DFT results

With r2SCAN, we obtain for NpPuO₆Br₂ (C2/m) a μ0M of 0.12 T and a P(EF) of 89 %.

Calculations on Cs2GaNpBr6 (C2/m) with r2SCAN+rVV10 yield a μ0M of 0.12 T.